DFT results

- C12H14MnN4O14 [P-1], at 1.5 GPa: PBE0-1/3 maximum site-projected spin moment 4.498 Bohr magnetons
- SrCaNi4F12 [C2/m], +2% biaxial strain in the (001) plane: r²SCAN maximum site-projected spin moment 1.757 Bohr magnetons, strain energy 2.683 meV atom⁻¹, average in-plane stress (tensile positive) 1.875 GPa
- V2In3O9 [P21]: PBE+U maximum site-projected spin moment 1.030 Bohr magnetons
- Ba4CuO5 [I4/m], at the lattice parameters of Ca4CuO5: PBEsol maximum site-projected spin moment 0.580 Bohr magnetons
- Ti2ZrMoS8 [P2/m]: HSE12 maximum site-projected spin moment 1.556 Bohr magnetons
- Sr2FeAsO6 [I4/m], magnetic moments reversed on every other (101) plane: HSE06 maximum site-projected spin moment 4.177 Bohr magnetons, median optical transition energy 9.471 eV
- Ba2MnGa2O6 [R-3m], at 5 GPa: PBEsol maximum site-projected spin moment 2.786 Bohr magnetons
- La6IrO12 [R-3]: LDA maximum site-projected spin moment 1.117 Bohr magnetons
- MnHgCoF6 [P42nm]: PBE+U maximum site-projected spin moment 4.690 Bohr magnetons
- α-O [C2/m], at 4.5 GPa: r2SCAN+D3(BJ) maximum site-projected spin moment 0.658 Bohr magnetons
- C10H24Cu2N4O8 [P-1]: LDA (remark: not the ground state) maximum site-projected spin moment 0.000 Bohr magnetons
- MoClI3 [P63mc]: HSE06+D3 maximum site-projected spin moment 1.631 Bohr magnetons